Computed values

Si: silicon with 1 As and 2 C added, and 2 Si removed, structure 901db2 by PBEsol -> net change in energy since the start -0.09 eV
HfO2: the (−111) surface of monoclinic HfO2 with 1 C, 2 F and 3 H added, structure 5a018b by r2SCAN -> net change in energy since the start -6.83 eV